Computed values

* MoWHfTa (space group P4mm), same cell size and shape as TaNbWMo: r²SCAN ab-plane electron-phonon resistivity at room temperature 12.60 uOhm cm, 300 K lattice-scattering resistivity along c 13.40 uOhm cm, electron-phonon mass enhancement parameter λ 0.747, average distance an electron travels between collisions at room temperature 4.806 nm